Calculated properties

* LiGaTe2 [P-42c]: r²SCAN+D4 formation energy from the elements -0.71 eV per atom
* Sr3Ni4O12 [P-6m2, no. 187]: r²SCAN+U formation energy from the elements -1.43 eV per atom
* CeEuPt2 [Fm-3m, no. 225]: PBE formation energy from the elements -0.95 eV per atom
* Cs2CrTe2 [Ibam, no. 72]: r2SCAN formation energy from the elements -0.93 eV per atom